r²SCAN+rVV10 run on α-cristobalite SiO₂(101) with a single-silanol surface concentration of 4.9 × 10¹⁴ cm⁻², reaction O-H* + SiI4 → O-SiI3* + HI (first ligand exchange), lateral cell size 1.63 nm² finished: post-reaction bond distance R(Si-O) of the newly formed bond = 1.61 Å